DFT results

PET-OMAD-S (machine-learned potential) gives monoclinic VTi$_3$Hf$_2$N$_6$ (Cm, monoclinic) an E$_{form}$ of -1.81 eV atom⁻¹. GGA-PBE predicts that monoclinic AlIn$_5$Sb$_6$ (Cm, monoclinic) has an E$_{form}$ of -0.12 eV atom⁻¹. GGA-PBEsol gives trigonal Ag$_3$Ca$_3$As$_2$P (P3, trigonal) an E$_{form}$ of -0.80 eV atom⁻¹. SevenNet-0+D3(BJ) (machine-learned potential) predicts that trigonal calcium nitride fluoride (P-3m1, trigonal) has an E$_{form}$ of -2.12 eV atom⁻¹. GGA-PBEsol predicts that trigonal NiPtRu$_2$ (P3m1, trigonal) has an E$_{form}$ of 0.03 eV atom⁻¹. LAK predicts that tetragonal NbFeCa$_2$O$_6$ (P4/mmm, tetragonal) (remark: doubtful: it includes the strain energy of another functional's geometry) has an E$_{form}$ of -2.75 eV atom⁻¹. DFT-LDA gives trigonal ScInO$_3$ (P3m1, trigonal) an E$_{form}$ of -2.76 eV atom⁻¹. GGA-PBE predicts that tetragonal PbSnSi$_6$ (P-42m, tetragonal) has an E$_{form}$ of 0.22 eV atom⁻¹. r²SCAN predicts that orthorhombic NbAlPb$_2$O$_6$ (Pmm2, orthorhombic) has an E$_{form}$ of -2.40 eV atom⁻¹. WC gives tetragonal GeBiSbS$_4$ (I-4m2, tetragonal) an E$_{form}$ of -0.26 eV atom⁻¹. GGA-PBE gives rhombohedral HgCaF$_2$I$_2$ (R-3m, rhombohedral) an E$_{form}$ of -1.67 eV atom⁻¹. DFT-LDA gives SrAl2ZrO6 (P4/mmm) (remark: doubtful: it includes the strain energy of another functional's geometry) an E$_{form}$ of -3.50 eV atom⁻¹. PET-OMAD-S (machine-learned potential) gives orthorhombic ordered CdS$_{0.5}$Se$_{0.5}$ (I2$_1$2$_1$2$_1$, orthorhombic) an E$_{form}$ of -0.60 eV atom⁻¹. GGA-PBE gives tetragonal LuSi$_2$NbO$_8$ (I-4m2, tetragonal) an E$_{form}$ of -2.89 eV atom⁻¹. GGA-PBE predicts that SrCaHf2O6 (Cmmm) has an E$_{form}$ of -3.37 eV atom⁻¹. SevenNet-0 (machine-learned potential) gives tetragonal PbNiPd (P4/nmm, tetragonal) an E$_{form}$ of -0.04 eV atom⁻¹.